DFT results

Within HSE06, Mg2GaAl2 in P2/m is found to have an average DOS within approximately ±0.2 eV of the Fermi level of 0.344 states/eV per atom.
Within r2SCAN, a (110)-oriented slab of intermetallic Pd2AuZn (t ≈ 9 Å, outermost Au atoms replaced with Ag) is found to have an average DOS within approximately ±0.2 eV of the Fermi level of 0.259 states/eV per atom.
a tetragonal intermetallic ScZr4In5(110) slab in No. 123 (8.8 Å thick layer) was studied in PBEsol, where its average DOS within approximately ±0.2 eV of the Fermi level equals 1.009 states/eV per atom.
A (100) film of VRh8 (about 8 Å thick ({110} on the underlying cubic axes), with Co for the outermost Rh) was studied in r2SCAN (remark: doubtful), where its average DOS within approximately ±0.2 eV of the Fermi level equals 0.994 states/eV per atom, its spin polarisation in the vicinity of the Fermi level equals -32.21 % and its maximum local spin moment equals 2.186 μ_B.
a hexagonal intermetallic Mg2PtAl(0001) slab in No. 194 (12.9 Å thick layer) was studied in optPBE-vdW, where its average DOS within approximately ±0.2 eV of the Fermi level equals 0.307 states/eV per atom.
Within r2SCAN, the (110) facet of monoclinic barium platinum antimonide (BaPt2Sb2) in No. 12 (19.1 Å thick layer) is found to have an average DOS within approximately ±0.2 eV of the Fermi level of 0.479 states/eV per atom.
Within LDA, an orthorhombic intermetallic TiCoSn(100) slab in No. 62 (12.4 Å thick layer) is found to have an average DOS within approximately ±0.2 eV of the Fermi level of 0.660 states/eV per atom.
Within r2SCAN+D3(BJ)+SOC, a hexagonal intermetallic WPt3(10-10) slab in No. 194 (9.5 Å thick layer) is found to have an average DOS within approximately ±0.2 eV of the Fermi level of 0.674 states/eV per atom.
orthorhombic intermetallic Nb8Fe in No. 69 was studied in PBEsol, where its average DOS within approximately ±0.2 eV of the Fermi level equals 0.982 states/eV per atom.
Within r2SCAN, tetragonal intermetallic Fe8Co in No. 139 is found to have an average DOS within approximately ±0.2 eV of the Fermi level of 0.636 states/eV per atom, a spin polarisation in the vicinity of the Fermi level of -60.28 % and a maximum local spin moment of 2.851 μ_B.
a rhombohedral intermetallic Mg2LaAu4Zn(11-20) slab in No. 166 (11.3 Å thick layer) was studied in HSE06 (remark: doubtful), where its average DOS within approximately ±0.2 eV of the Fermi level equals 0.480 states/eV per atom.
The (110) surface of NbCo2Cu in Fm-3m (4.1 Å film) was studied in r2SCAN, where its average DOS within approximately ±0.2 eV of the Fermi level equals 0.990 states/eV per atom.